Computed values

TiAlAg2 (space group Cmcm) / hybrid DFT (HSE06) (remark: doubtful: the cell and its end members may not have kept one structure) / formation energy referenced to the P63/mmc phases of TiAg3 and TiAl3: 2.591 meV atom⁻¹